DFT results

We ran r2SCAN+rVV10 on Zr(NMe2)4 adsorbed on Si(100)-(2×1), with one NH2 and one H on each dimer, and every NH2 on the same side of the row (molecular adsorption, coverage 0.85 nm⁻²) and found that its shortest adsorbate–surface Zr–N distance is 2.59 Å, its minimum H-bond length, surface N-H···N (H···acceptor distance) is 2.13 Å, its largest adsorption-induced change in Zr-N bond length is 0.071 Å and its largest adsorption-induced change in C-N bond length is 0.011 Å.